First-principles data

- Si3CGe2 [I-4m2], (100) surface, 7.3 Å film, hydrogen-capped: GGA-PBE E_vac − E_VBM 4.05 eV
- Ag [Fm-3m], (001) surface, 4.1 Å film: GGA-PBE electron work function 4.54 eV; vs experiment: work function = 4.64 eV (fcc, single crystal, (001) face)
- ordered In0.2Ga0.4Al0.4Sb [R3m, #160], (11-20) slab, 4.4 Å thick film: GGA-PBEsol surface energy σ 0.45 J/m2
- Ga3NPAs [Cm, #8], (010) slab, 7.3 Å thick film: vdW-DF-cx (remark: doubtful: it includes the strain energy of another functional's geometry) surface energy σ 0.83 J/m2